| Formula | Functional | Remark | Result |
|---|---|---|---|
| the reaction CH3C(CH)NH2* → CH3C(CH)NH* + H* on Al/Ni-terminated NiAl(110) | r²SCAN+rVV10//rev-vdW-DF2 | the same calculation in rev-vdW-DF2 missed its lab check | barrier height from the adsorbed reactant to the transition state 0.64 eV |
| CH$_3$NHCHCH$_2$* → CH$_3$NHCHCH* + H* on Co/Si-terminated CoSi(100) | RPBE//rev-vdW-DF2 | - | barrier height from the adsorbed reactant to the transition state 0.82 eV; E$_{TS}$ − E(gas-phase reactant) 0.11 eV |